When the (10-15) surface of NbMn4P5 (P-6m2) is calculated with DFT-r2SCAN, the surface energy is 1.3 J m-2. When the (001) facet of monoclinic Mn2SiO5 (C2/c) is calculated with DFT-r2SCAN, the surface energy is 0.9 J m-2. When the (0001) surface of Co3Ni4B3 (P63mc) is calculated with DFT-r2SCAN, the surface energy is 2.6 J m-2. When the (110) facet of tetragonal Al6MoTi (P4/mmm) is calculated with DFT-r2SCAN, the surface energy is 1.8 J m-2. When the (101) facet of tetragonal Sn8Mn16Nb7Ta (I4mm) is calculated with DFT-r2SCAN, the surface energy is 1.4 J m-2. When the (101) surface of Mg3Nb15Sn2 (P-4m2) is calculated with DFT-r2SCAN, the surface energy is 2.0 J m-2. When the (211) facet of orthorhombic CdSrFr4Po4 (I222) is calculated with r²SCAN+rVV10, the surface energy is 0.3 J m-2. When the (001) surface of RhBi2 (P21/c) is calculated with r²SCAN+rVV10, the surface energy is 1.0 J m-2. We ran DFT-r2SCAN on the (100) facet of orthorhombic AlCuCs4Te4 (I222) and found that its surface energy is 0.2 J m-2. When the (210) facet of cubic GaCoFeNb (F-43m) is calculated with DFT-r2SCAN, the surface energy is 2.5 J m-2. When the (100) facet of tetragonal MnS2 (I-42d) is calculated with r²SCAN+rVV10, the surface energy is 0.2 J m-2. When the (0001) facet of trigonal BiFe3Ta3Sb2 (P3m1) (spin polarization neglected) is calculated with DFT-PBEsol (remark: may be polar), the surface energy is 1.9 J m-2. When the (101) facet of tetragonal Fe4Nb4TaSi4 (I4/m) is calculated with DFT-r2SCAN, the surface energy is 2.8 J m-2. When the (001) surface of Fe9Al13Ge2 (C2/m) is calculated with DFT-r2SCAN, the surface energy is 1.4 J m-2. When the (02-21) facet of rhombohedral Ga2Fe3 (R-3m) is calculated with DFT-r2SCAN (remark: perhaps lowered by a distortion), the surface energy is 1.6 J m-2. We ran r²SCAN+U on the (100) facet of α-MnTe2O5 and found that its surface energy is 0.6 J m-2.